formula & symmetry & system & method & remark & result \\
\hline
tetragonal CrAg₆SiO₈ (112) surface & I4₁/amd, No. 141 & Ag-terminated, with AgO₂ beneath & r²SCAN & - & direction-averaged surface stress (tensile positive) -0.6 N/m \\
SrMg$_2$MnN$_4$ & Pmn2$_1$ & (1 0 0) surface plane, outermost layer N, subsurface Mg & r²SCAN & - & work function φ 3.77 eV \\
AgSnVO$_5$ & C2/c & (1 0 0) surface plane, outermost layer O, subsurface O and AgSnVO, from the bulk band edges & r²SCAN & - & VBM depth below vacuum 6.54 eV \\
monoclinic hafnium dioxide & - & Ca replacing Hf paired with Nb replacing Hf & HSE06 & the host may rearrange around Ca_Hf–Nb_Hf(+1); the host may rearrange around Ca_Hf(0) & E$_b$ for Fermi level at the host's own trapped hole's level (positive if bound) 0.14 eV \\